{"compound": "non-crystalline SiO₂ with 4.1 F atoms per square nanometre", "system": "etch step (*O)SiF3 + CF3(g) → *O• + SiF3(CF3)(g) (CF3• breaking the last Si-O back bond, from the Si side; once the site has reacted with 1 HF), initial bond lengths at one Si site: Si–F 1.56, 1.56, 1.57 Å, Si–O 1.60 Å, cell area 1.45 nm²", "method": "HSE06-D3(BJ)//r2SCAN+rVV10", "remark": "not checked against measurements; one patch of a glass that a learned potential made; one site of one small amorphous model; the surface is metastable, as it has a lower form", "adsorption energy before reaction (negative if bound) [eV]": -0.26, "reaction energy at infinite separation of both reactants and products [eV]": 2.68, "reaction energy from the separated reactants to the adsorbed products, before desorption [eV]": 2.41, "desorption energy of the product molecule [eV]": 0.27}
{"compound": "β-Si₃N₄(0001) with surface densities of 6.0 NH₂/nm² and 6.0 NH/nm²", "system": "etch step (*N)2SiF2 + HF(g) → (*N)SiF3 + *NH (HF breaking the Si-N back bond; once the site has reacted with 1 HF; the site also has a dative bond to *NH2), 1.50 nm² supercell", "method": "RPBE//r2SCAN+rVV10", "remark": "not checked against measurements", "adsorption energy before reaction (negative if bound) [eV]": -0.55, "reaction energy referenced to the separated reactants [eV]": -0.46}
{"compound": "Ge(111), with one H on each top Ge atom", "system": "reaction Ge-H* + TiCl4 → Ge-TiCl3* + HCl (ligand exchange on a hydrogen-ended surface), 1.25 nm² cell", "method": "HSE06-D3(BJ)//r2SCAN+rVV10 with a ωB97M-V cluster correction", "remark": "not checked against measurements", "adsorption energy before reaction (negative if bound) [eV]": -0.44, "E_rxn (separated products vs. separated reactants) [eV]": 0.59, "reaction energy from separated reactants to adsorbed products, before desorption [eV]": 0.38, "desorption energy E_des (gaseous product) [eV]": 0.20}
{"compound": "bare Si(100) with asymmetric dimers in a p(2×2) arrangement", "system": "reaction HfCl4 → HfCl3* + Cl* (dissociative adsorption), 1.18 nm² supercell", "method": "r2SCAN+rVV10", "remark": "not checked against measurements; a more strongly bound state lies off this path", "adsorption energy before reaction (negative if bound) [eV]": -1.26}
{"compound": "bare α-Al₂O₃(0001) slab", "system": "etch step COF2(g) → COF (on 1 Al and 1 O) + F (on 1 Al), with the surface's Al-Al, Al-O and Al-O parted (COF2 breaking its C-F bond), cell area 1.37 nm²", "method": "r2SCAN+rVV10", "remark": "not checked against measurements", "reactant adsorption energy (negative if bound) [eV]": -0.96, "ΔE_rxn from isolated reactants to product [eV]": -2.83}
{"compound": "monoclinic ZrO₂(1̄11) surface, hydroxylated to 2.3 terminal OH nm⁻² and 2.3 bridging OH nm⁻², with 2.3 H₂O nm⁻²", "system": "reaction O-H* + Ti(OiPr)4 → O-Ti(OiPr)3* + iPrOH (first ligand exchange), 1.33 nm² supercell", "method": "rev-vdW-DF2//r2SCAN+rVV10", "remark": "not checked against measurements", "adsorption energy before reaction (negative if bound) [eV]": -2.03, "E_rxn (separated products vs. separated reactants) [eV]": -0.74, "reaction energy ΔE, separated reactants → separated products, at the most favorable site found [eV]": -1.80, "reaction energy from separated reactants to adsorbed products, before desorption [eV]": -1.45, "desorption energy E_des (gaseous product) [eV]": 0.71}